DFT results

substrate-free HfO$_{2}$ film 4 cation layers thick, cut parallel to the (110) plane of the tetragonal P42/nmc crystal, both surfaces with 2 × (2 F in place of one O) per 26 Å² cell each, indexed to a 3.6 Å × 3.6 Å × 5.2 Å cell by HSE06 on r2SCAN+rVV10 geometries (remark: not checked against measurements; the film left that phase as it relaxed, and what it became depends on the search) -> excess energy per surface area (mean of both faces, relative to the crystal and free HF and H2O at 0 K) -1.670 J/m², energy relative to the bulk monoclinic (P21/c) phase and free HF and H2O at 0 K -523.0 meV per cation, magnitude of the difference between its faces' vacuum levels 0.00 eV
freestanding (101)-oriented ZrO$_{2}$ thin film 8 cation layers thick, cut from the ferroelectric orthorhombic Pca2_1 phase, polarization along c, HF adsorbed on both sides, 3 per side per 37 Å² surface cell by r2SCAN on r2SCAN+rVV10 geometries (remark: not checked against measurements; includes the effect of the field from its faces' net charge; it may have no barrier to the lower form; only metastable) -> excess energy per surface area (mean of both faces, relative to the crystal and free HF at 0 K) -0.717 J/m², energy relative to the bulk monoclinic (P21/c) phase and free HF at 0 K -157.6 meV per cation, energy change from the bare film (per HF taken up, negative if favorable) -2.020 eV